DFT results

According to CCSD(T)//ωB97X-D3(BJ), the gas-phase addition reaction of VOCl3 with H2O giving V(OH)2Cl3 (remark: not checked against measurements; its basis overbinds saddles with such heavy atoms, so the barrier is probably too low) has a H(TS) − H(separated reactants) at 298 K on the singlet (S = 0) surface of 143.8 kJ mol⁻¹.
According to PBE0-D3(BJ)//ωB97M-V, the gas-phase reaction Sc(acac)3 → Sc(acac)2(CH3) + CH3C(O)CHCO (acac: acetylacetonate) (remark: the same calculation in ωB97M-V missed its lab check on main-group barriers; the saddle lies below the separated products; a bond opens before this saddle, over an unknown barrier) has a ΔH‡(298 K), single step of 310.8 kJ mol⁻¹.